Simulation summary

RuOF₄(a) → RuF₄(a) + O(a) on the Ru(0001) surface with a preadsorbed oxygen density of 9.8 atoms/nm², surface cell area 1.02 nm² by RPBE//rev-vdW-DF2 -> TS energy vs. gas-phase reactant 0.58 eV, transition-state destabilisation relative to the clean surface, both energies referenced to the gas (positive = less stable) 3.52 eV
MoO₂Br₂* dissociation to MoOBr₂* + O* on the (112) face of Si-terminated tetragonal MoSi₂ carrying 6.5 CH₃ per nm², surface cell area 1.24 nm² by r²SCAN+rVV10//rev-vdW-DF2 (remark: the same calculation in rev-vdW-DF2 missed its lab check on clean surfaces' barriers; the layer has a lower arrangement that the search missed; the saddle has no imaginary mode on a rigid slab; the surface itself rearranges; the layer rearranges into a higher form than its reference, and a lower one may exist; may include a further rebuilding of the surface) -> TS energy vs. gas-phase reactant -1.65 eV, transition-state destabilisation relative to the clean surface, both energies referenced to the gas (positive = less stable) 1.67 eV